formula, space group, system, functional, remark, energy of formation [eV]
Ba2ScPd4Sn3, P-4m2, "neutral Pd vacancy (V_Pd) (site 3 of 3), 30-atom supercell, referenced to the pure elements", DFT (PBEsol), -, 1.88
Nb3Mo13, Amm2, "neutral C interstitial, 32-atom cell, Mo-rich", HSE06 hybrid DFT, doubtful: it includes the strain energy of another functional's geometry, 0.91
MoIr3O8, R-3, "neutral O vacancy (V_O) (next to 3 Ir), 24-atom supercell, referenced to the pure elements", TM, doubtful: it includes the strain energy of another functional's geometry, 3.73
Nb3Ru, Pm-3n, "neutral interstitial C atom (C_i), 32-atom simulation cell, Ru-rich chemical potentials", PET-OMat-S (machine-learned potential), -, 1.15
PtAu7, Fm-3m, "neutral Au vacancy (V_Au) (next to 10 Au and 2 Pt), 32-atom simulation cell, Au-rich chemical potentials", r2SCAN+SOC, doubtful: it includes the strain energy of another functional's geometry, 0.71
Pt5Ni3Si8, Pm, "neutral Pt vacancy (V_Pt) (site 1 of 5), 32-atom supercell, referenced to the pure elements", vdW-DF3-opt2, doubtful: it includes the strain energy of another functional's geometry, 1.78
ordered Hf1.5Ti0.5Pd, P4mm, "neutral Pd vacancy (V_Pd) (8-fold site), 24-atom supercell, referenced to the pure elements", DFT (PBEsol), -, 2.46
LaNiGe, P63/mmc, "neutral Ni vacancy (V_Ni), 24-atom supercell, referenced to the pure elements", DFT-LDA, -, 1.07